{"compound": "Ag2Cr3NbS8", "space_group": "C2, #5", "method": "r2SCAN meta-GGA", "remark": "the magnetic order is undecided", "magnetic moment per atom [Bohr magnetons per atom]": 0.64}
{"compound": "Ca2AsN3", "space_group": "Cmc21, #36", "method": "HSE06 hybrid DFT", "calculated minimum direct band gap [eV]": 4.05}
{"compound": "CaZr3Se6Cl2", "space_group": "R-3m, #166", "method": "HSE06 hybrid DFT", "calculated band gap [eV]": 1.22}
{"compound": "PdICl", "space_group": "R-3, #148", "method": "r2SCAN+rVV10", "E_f [eV/atom]": -0.48}